r²SCAN gives a Ga atom (with a share of the trapped electrons; neighbours O at 1.89, 1.89 and 1.91 Å; nearest metal In at 2.73 Å; 1.66 Å from the defect) at an O vacancy (charge 0; the missing O was bonded to 2 In and 1 Ga; nearest metals In at 1.5 Å, Ga at 1.7 Å, In at 2.5 Å, Zn at 3.2 Å and In at 3.5 Å) in low-density non-crystalline InGaZnO4 (mass density 5.53 g/cm³) (remark: a learned potential made the glass) a change in atomic-sphere s occupancy Δn_s (same atom, with the defect minus without) of 0.08.